At the r²SCAN+SOC level, a neutral zinc-on-platinum antisite (Zn_Pt) in Pt2Cu5Zn (space group Pbam, no. 55) (calculated in a cell of 32 atoms) shows a density of states within about 0.4 eV of the Fermi level of 0.239 states/eV per atom.